1. cubic CaSiO3 perovskite (Pm-3m), Au substituting for Ca, 1 in 8: LMBJ net magnetic moment of the simulation cell (spin only) 1 Bohr magnetons, largest local magnetic moment (spin contribution) 0.557 Bohr magnetons
2. rock salt quicklime (Fm-3m, No. 225), Ir(Ca) defect, 1/16 substitution: PBEsol net magnetic moment of the simulation cell (spin only) 1 Bohr magnetons